Computed values

Compound; System; Method; Remark; Result
clean Cu(110); RuO4 adsorbed, surface cell area 1.08 nm², p = 10 Pa; transition-state theory on r2SCAN+rVV10; -; log10 of the equilibrium fractional coverage by the intact molecule, ignoring reactions (250 °C) 0.0
bare TiN(100); inhibitor layer of p-toluidine (bound by toluidine → C7H8N* + ½ H2), 1.78 nm² cell, 0.6 molecules per nm²; r2SCAN+rVV10; -; "mean length of the N-Ti bonds to the surface 2.09 Å; mean Bader charge of a molecule's largest adsorbed fragment -0.69 e; change in the cell's dipole moment from the uninhibited surface (positive if its positive end points outward) -0.22 e Å"
SiOCH, modeled as methylated amorphous SiO2 with 2.8 Si-CH3 and 1.4 OH per nm²; "reaction O-H* + Co(iPr-amd)2 → O-Co(iPr-amd)* + HiPr-amd (Co(iPr-amd)2 = bis(N,N'-diisopropylacetamidinato)cobalt) at a full inhibitor layer of (dimethylamino)trimethylsilane (bound by SiMe3(NMe2) + H* → SiC3H9* + C2H7N; 0.7 per nm²), surface cell area 1.45 nm², p = 10 Pa"; transition-state theory on r2SCAN+rVV10; "not checked against measurements; from a constrained structure, not a true saddle; its electronic state is in doubt; one patch of a glass that a learned potential made; the slab may have a lower form; with estimated vibrations"; "log10 of the net rate per site in s⁻¹, ignoring competing reactions (150 °C) -3.0; log10 of the net rate per site in s⁻¹, ignoring competing reactions (250 °C) -2.0; log10 of the net rate per site in s⁻¹, ignoring competing reactions (350 °C) -1.6"
clean W(110); "reaction C4H12NSi* → CH3* + C3H9NSi* at a full inhibitor layer of bis(dimethylamino)dimethylsilane (bound by SiMe2(NMe2)2 → SiC4H12N* + C2H6N*; 1.3 per nm²), supercell area of 1.48 nm²"; transition-state theory on rev-vdW-DF2//r2SCAN+rVV10; "r2SCAN+rVV10 missed its lab check on layers' densities and losses; with estimated vibrations"; "Arrhenius activation energy of the forward reaction (250 °C) 0.72 eV; log10 of the rate constant of the forward reaction in s⁻¹ (250 °C) 6.0; log10 of the forward rate per site in s⁻¹, ignoring the reverse reaction (250 °C) 6.0"
H-passivated 4H-SiC(0001) with one H atom per top-layer Si; tricarbonyl(trimethylenemethane)ruthenium adsorbed, surface cell area 0.98 nm², p = 10 Pa; transition-state theory on optB88-vdW//r2SCAN+rVV10; "not checked against measurements; on the hexagonally stacked one of this polytype's two terraces"; log10 of the equilibrium fractional coverage by the intact molecule, ignoring reactions (250 °C) -9.2
clean Ru(0001); "reaction [C11H26NSi]* + HfCp(NMe2)3 → NMe2* + [C11H26NSi]Hf(C5H5)(NMe2)2* (HfCp(NMe2)3 = (cyclopentadienyl)tris(dimethylamido)hafnium) at a full inhibitor layer of (dimethylamino)dimethyl(octyl)silane (bound by SiMe2(nOct)(NMe2) → SiC12H28N* + ½ H2; 1.9 per nm²), less one molecule per cell,, supercell area of 1.57 nm²"; r2SCAN+rVV10; "not checked against measurements; from a constrained structure, not a true saddle; the reference layer relaxed to a lower form"; "transition-state energy (relative to the separated reactants) 2.00 eV; activation barrier (from the adsorbed state) 3.33 eV"
chlorinated monoclinic HfO2(-111), with 2.3 terminal Cl and 6.9 bridging Cl per nm²; reaction Mo(PhEt)2 → Mo(PhEt)* + PhEt (Mo(PhEt)2 = bis(ethylbenzene)molybdenum), 1.31 nm² cell; r2SCAN+rVV10; "includes the strain of a crowded layer; the saddle may be that of another motion"; "Mo-Cl distance at the transition state (a bond that the reaction forms) 2.52 Å; Mo-C distance at the transition state (a bond that the reaction breaks, shortest of 6) 2.50 Å; Mo-C distance at the transition state (a bond that the reaction breaks, longest of 6) 4.01 Å; lower bound on the transition state's imaginary frequency 30 cm-1; zero-point correction to the transition-state energy (relative to the separated reactants) 0.04 eV"
wz-CoO(0001) with 5.7 bridging OH nm⁻², as a model of the native oxide on cobalt; "reaction HfCl4 → HfCl3* + Cl* at a full inhibitor layer of butylphosphonic acid (bound by BuPO3H2 → PC4H10O3* + H*; 2.8 per nm²), surface cell area 1.40 nm², p = 10 Pa"; transition-state theory on optB88-vdW//r2SCAN+rVV10; "not checked against measurements; a higher saddle may lie on the way; from a constrained structure, not a true saddle; other bonds change too; the product can fall back, so it assumes a further step that takes 1 s; this method nearly closes the oxide's gap; with estimated vibrations"; "log10 of the net rate per site in s⁻¹, ignoring competing reactions (150 °C) 4.1; log10 of the net rate per site in s⁻¹, ignoring competing reactions (250 °C) 4.0; log10 of the net rate per site in s⁻¹, ignoring competing reactions (350 °C) 3.1"